Computed values

crystal; system; method; remark; result
amorphous InGaZnO4 of low density (5.24 g/cm³); "Ga atom (neighbours O at 1.80, 1.86 and 1.88 Å; H at 1.64 Å; nearest metal Zn at 2.98 Å; 1.64 Å from the defect) at an O vacancy holding two H (charge 0; as two H on metals; the missing O was bonded to 2 Ga and 1 Zn; nearest metals Ga at 1.7 Å, Ga at 1.9 Å, Zn at 3.4 Å, In at 3.9 Å and Ga at 4.1 Å)"; HSE06 ΔSCF on r²SCAN geometries; "not checked against measurements; a learned potential made the glass"; Ga 2p XPS binding energy shift vs. the mean over Ga atoms in the defect-free film 0.19 eV
non-crystalline Ga2O3; "Ga atom (neighbours O at 1.76, 1.85 and 1.90 Å; H at 1.56 Å; nearest metal Ga at 3.09 Å; 1.56 Å from the defect) at an O vacancy holding one H (charge +1; as H on metal; the missing O was bonded to 4 Ga; nearest metals Ga at 1.8 Å, Ga at 2.1 Å, Ga at 2.2 Å, Ga at 2.3 Å and Ga at 3.4 Å)"; LAK ΔSCF on r²SCAN geometries; "not checked against measurements; a learned potential made the glass; without the cell's charged background, about 0.2 eV higher per unit of positive charge"; Ga 2p XPS binding energy shift vs. the mean over Ga atoms in the defect-free film -0.03 eV
wurtzite gallium(III) nitride; antisite nitrogen on the gallium sublattice (NGa), charge 0, atom: Ga with 4 N at 1.84 to 1.97 Å, 3.4 Å from the defect; PBEsol ΔSCF on r²SCAN geometries; such values missed their lab check, which had only other elements; Ga 2p core-level shift relative to the perfect crystal -0.53 eV